Mg3ZrAu2 (Pmc21); PET-OMAD-S (machine-learned potential) (remark: doubtful: it relaxed to a cell whose proportions differ from the given one's by over 8%); G_VRH: 19.43 GPa; VRH Young's modulus: 53.01 GPa; VRH Poisson's ratio: 0.364; v_L (polycrystal): 3.361 km s⁻¹; v_t (polycrystal): 1.555 km s⁻¹; Debye temperature from elastic constants: 194.7 K
trigonal Ti₆In₂N (No. 164), (101̄0) surface plane, 10.2 Å film; HSE12s; calculated energy gap: 0.0 eV
tetragonal CuTi₂Te₄ (No. 141), In_Cu center, 1 in 4; MACE-MPA-0 (machine-learned potential); substitution energy E_sub: 0.2 eV
monoclinic AgBi₂S₃Cl (No. 11), (010) surface plane, 6.0 Å film; DFT (LDA); calculated energy gap: 0.9 eV
monoclinic TlAsP₂Se₆ (No. 4); DFT (PBEsol); hole eff. mass (directional harmonic avg.): 0.825 mₑ
cubic ZrPtIn (No. 216), (110) surface plane, 9.0 Å film; DFT (PBEsol); WF: 4.0 eV
hexagonal NbCu₂ (No. 191), (112̄0) surface plane, 6.4 Å film; HSE12s+SOC; calculated energy gap: 0.0 eV
Tl2TeCl4IBr (I4); DFT (PBEsol); E_form: -0.8 eV atom⁻¹
orthorhombic Ru₂CuAl₃ (No. 65), (010) surface plane, 18.7 Å film; DFT (PBEsol); WF: 4.8 eV
TaSn2S2Se4 (P3m1), neutral Se vacancy (site 3 of 4), 36-atom cell, from the pure elements; DFT (r2SCAN) (remark: doubtful: it includes the strain energy of another functional's geometry); E_f: 1.4 eV
Y₂RhSi₂, (100) thin film, about 13 Å thick (on the ordered crystal's own axes), with Lu for the outermost Y; DFT (r2SCAN); DOS near E_F (about ±0.2 eV): 0.591 states/eV per atom
Pb4SnSe5 (C2/m), (100) surface, 6.2 Å film; HSE12; calculated minimum direct band gap: 1.180 eV
two-layer pseudowollastonite (CaSiO₃) (No. 15), Sc_Ca center (site 1 of 2), 1 in 6; DFT (PBEsol) (remark: doubtful: the moment doesn't fit the electron count, so bands are partly filled on this k-mesh); total magnetic moment per cell: 0.882 μB; largest on-site spin moment: 0.436 μB
hexagonal SrNi₂Ge (No. 194), neutral V_Ni center, 32-atom cell, from the pure elements; DFT (LDA) (remark: doubtful: it includes the strain energy of another functional's geometry); E_f: 0.8 eV
trigonal Pt₃SeS₃Te₂ (No. 156), neutral Liᵢ center, 36-atom cell; SG4; DOS near E_F (about ±0.4 eV): 0.330 states/eV per atom
Zr3GeO8 (I-42m), P substituting for Ge, 1 in 4; GAM (remark: doubtful: it includes the strain energy of another functional's geometry); substitution energy E_sub: 0.3 eV
triclinic Ti₄O₇ (No. 2), Nb_Ti center (site 4 of 4), 1 in 16; DFT (PBEsol); DOS near E_F (about ±0.4 eV): 0.548 states/eV per atom; spin polarization near E_F: 7.85 %; total magnetic moment per cell: 1.429 μB; largest on-site spin moment: 0.247 μB
rhombohedral SrGeF (No. 166); DFT (PBEsol); softest optical mode frequency at q = 0 (negative if unstable): 89.48 cm^-1
rhombohedral MgCd₃S₂Se₂ (No. 160), (112̄0) surface plane, 6.3 Å film; DFT (r2SCAN); calculated minimum direct band gap: 2.285 eV
monoclinic NbPt₂Pd₆ (No. 12), (001) surface plane, 5.9 Å film; PET-OMAD-S (machine-learned potential); surface energy σ: 1.7 J/m2
CoPd3Ni3 (Imm2); DFT (r2SCAN); DOS near E_F (about ±0.2 eV): 1.008 states/eV per atom; spin polarization near E_F: -75.95 %; largest on-site spin moment: 2.102 μB
Ga2Al2PSbAs2 (Pm); GAM; E_form: 0.0 eV atom⁻¹
W3Mo3Ni2 (P4mm), neutral Ni vacancy (next to 8 Mo and 4 W), 32-atom cell; DFT (r2SCAN); avg. 1NN radial relaxation around the defect (+ outward, − inward): -0.014 Å; maximum host-atom displacement: 0.039 Å
tetragonal Cu₃BiS₄ (No. 121), Co_Cu center (site 1 of 2), 16.7% Co; SCAN+rVV10; DOS near E_F (about ±0.4 eV): 0.535 states/eV per atom